Calculated properties

With DFT (r2SCAN), we obtain for rhombohedral Pd3NiSn2Sb6 in R-3 ((10-10) plane strained biaxially by +1%) a near-Fermi-level density of states (DOS, window half-width ≈ 0.4 eV) of 0.404 states/eV per atom, a strain energy Es of 1.388 meV atom⁻¹ and an avg. in-plane stress (+ = tension) of 0.981 GPa. Calculations on TaNb2WC4 in R3m (R3m order with 10% unlike pairs) with DFT (r2SCAN) yield a volume per atom of 11.0 Å3/atom. With HISS+SOC, we obtain for monoclinic C10H8I2N2Pt in C2/c (remark: doubtful) an electron band mass of 2.59 m₀. With DFT (PBEsol), we obtain for trigonal CaScMn2Ge2 in P-3m1 (↑↑↓ spin order) a net spin moment of 0.38 μB/atom. With HSE06+D3(BJ), we obtain for rhombohedral In3Se4 in R-3m a formation enthalpy of -0.61 eV atom⁻¹. With DD-r²SCANH, we obtain for orthorhombic Ba4YBiO8 in Cmmm (at the lattice parameters of Ba4YSbO8) a computed direct band gap of 4.563 eV. Calculations on orthorhombic thorium oxyfluoride in Pmmn with DFT (r2SCAN) (remark: doubtful: the cell is unstable against strain in DFT) yield a GH of 40.86 GPa, a polycrystalline Young's modulus (Hill) of 113.4 GPa, a Poisson's ratio νH in the Hill approximation of 0.387, a longitudinal wave speed cL in a polycrystal of 4.862 km/s, a transverse sound velocity vt of the polycrystalline aggregate of 2.086 km/s and a Debye temperature (elastic) of 301.2 K. Calculations on tetragonal ZrPdGe2 in P4/nmm with DFT (PBEsol) yield a near-Fermi-level density of states (DOS, window half-width ≈ 0.2 eV) of 0.538 states/eV per atom. Calculations on monoclinic Co2Ni3PtSn6 in Pm with DFT (r2SCAN) yield a formation enthalpy of 0.02 eV atom⁻¹. With r²SCAN+SOC, we obtain for tetragonal Sc2AuIn in P4/mmm a near-Fermi-level density of states (DOS, window half-width ≈ 0.2 eV) of 0.632 states/eV per atom and a mean carrier speed at the Fermi energy of 4.087 10⁵ m/s. With SOGGA11, we obtain for rhombohedral La2FeHgO6 in R3 (ordered, space group R3, 43% unlike pairs) a computed band gap of 0.00 eV. With PET-OMAD-S (machine-learned potential), we obtain for Zr3Ti3C2N4 in Pmm2 (+1.2% uniaxial strain along [010]) a strain energy Es of 2.199 meV atom⁻¹ and an applied uniaxial stress (σ > 0 for tension) of 5.307 GPa.